First-principles data

crystal & space group & system & method & remark & result \\
\hline
the gas-phase dissociative electron attachment e⁻ + W(NMe2) → W + NMe2⁻ & - & - & CCSD(T)//ωB97X-D3(BJ) & not checked against measurements; includes a large, rough spin-orbit shift; a ground state's spin is unsure & E_th (thermochemical, 0 K) 3.06 eV \\
NbAs & I41md & free-standing 0.81 nm diameter [100] nanowire, 10 atoms per repeat, as Nb5As5, 300 K, current along the wire & RPBE on rescaled r2SCAN geometries & not checked against measurements; very sensitive to the Fermi level & G_ball 2.33 G₀; ballistic conductance per unit area 0.348 ×10¹⁵ S/m²; conductance per unit cross section relative to bulk in the ballistic limit 6.50; σ/σ_bulk (same constant τ) 6.85 \\
hydroxylated α-Al2O3(0001), with 15.3 bridging OH per nm² & - & F atom (bonded to Mo) of intact adsorbed MoF6, coverage 0.73 per nm² & r2SCAN on r2SCAN+rVV10 geometries & a bond of the surface opens & Q_Bader of F (ground state) -0.54 e \\
dissociative attachment process e + ZrFCl3 → Cl⁻ + ZrFCl2 in the gas phase & - & - & PBE0-D3(BJ)//ωB97X-D3(BJ) & not checked against measurements & E_th (thermochemical, 0 K) 1.39 eV \\
clean TiN(100) surface & - & reaction [C5H7O2]* + Mo(C6H6)2 → [C5H7O2]Mo(C6H6)* + C6H6 at a full inhibitor layer of acetylacetone (enol) (bound by Hacac → C5H7O2* + ½ H2; 3.4 per nm²), less one molecule per cell,, surface cell area 1.78 nm², p = 10 Pa & transition-state theory on r2SCAN+rVV10 & not checked against measurements; with estimated vibrations & Arrhenius desorption energy E_des of the gaseous product, T = 250 °C 0.34 eV; log10 of the pre-exponential of the product desorption step in s⁻¹ at 250 °C 15.9; lg(k_des/s⁻¹) for gaseous product desorption, T = 250 °C 12.6 \\
gaseous W(NtBu)(NMe2) & - & name: (tert-butylimido)(dimethylamido)tungsten & ωB97M-V//ωB97X-D3(BJ) & a ground state's spin is unsure; spin-contaminated & W 5d component of the MO emptied upon vertical ionization 63 %; N 2p component of the MO emptied upon vertical ionization 27 %; H 1s component of the MO emptied upon vertical ionization 4 %; fraction of the vertically ionized orbital outside the occupied free-atom shells 5 %; r.m.s. radius of the orbital that loses an electron on vertical ionisation 1.8 Å \\
OH-covered monoclinic HfO2(-111) (2.3 terminal OH nm⁻², 2.3 bridging OH nm⁻²) & - & band of the Hf-O stretch of OH bonded to Hf (mixed with the torsion of OH bonded to Hf; one mode per cell) at the reacting site before the step OH* + EtSH → SEt* + H2O, 1.3 nm² per periodic cell & PBEsol & - & mean internuclear distance r of the bonds taking part in the stretch 2.049 Å \\
In-Ga-O in the amorphous phase (In:Ga at. ratio 3:1) & - & O atom (neighbours In at 2.09 Å (which has 6 O), In at 2.12 Å (6 O), In at 2.18 Å (6 O), In at 2.31 Å (5 O)), defect-free quenched configuration #1, spectral broadening 1 eV, measured ZnO peak used as the energy calibration standard & LAK with a full core hole on r2SCAN geometries & such values missed their lab check; a learned potential made the glass & photon energy at which the O K-edge absorption cross section first reaches 0.25 Mb 531.96 eV; centroid energy of the O K-edge absorption spectrum between 528 and 548 eV 538.36 eV; energy position of peak 1 of 2 in the O K-edge X-ray absorption near-edge structure 533.8 eV; hν at the 2nd of 2 O K-edge absorption maxima 538.6 eV \\
gas-phase dissociative ionization e⁻ + HfCl4(SMe2) → HfCl3(SMe2) + Cl⁺ + 2 e⁻ & - & - & ωB97M-V//ωB97X-D3(BJ) & not checked against measurements & E_th (thermochemical, 0 K) 18.12 eV \\
β-MoSi2 & P6_222 & P interstitial defect, at the chemical-potential limit giving the lowest formation energy, Δμ(P) = -0.27 eV (elemental reference) & r2SCAN with HSE06 band edges & an unsure finite-size correction; a lower state may be missing; the defect may not keep this charge in a larger cell; not checked against measurements & E_f(q = -3, E_F = E_VBM) 9.34 eV \\
amorphous Si3N4 with 4.3 NH2 and 4.3 NH per nm² & - & reaction NH2* + HexSH → C6H13S* + NH3 (HexSH = hexanethiol), 1.16 nm² cell & r2SCAN+rVV10 & this method missed its lab check on barriers; a higher saddle may lie on the way; its edge-sharing tetrahedra may be unusually reactive; one patch of a glass that a learned potential made; the slab has a lower form & activation energy from the adsorbed state 0.98 eV; transition-state energy relative to the separated reactants 0.12 eV \\
CNH* → CN* + H* on W(110) & - & - & harmonic transition-state theory on optB88-vdW//rev-vdW-DF2 & the same calculation in rev-vdW-DF2 missed its lab check on barriers & log10(k_1/s⁻¹), forward step, T = 200 °C 4.2; log10(k_1/s⁻¹), forward step, T = 300 °C 5.8; log10(k_1/s⁻¹), forward step, T = 400 °C 6.9; log10 of the reverse rate constant in s⁻¹ at 300 °C, per site at unit coverages -2.2 \\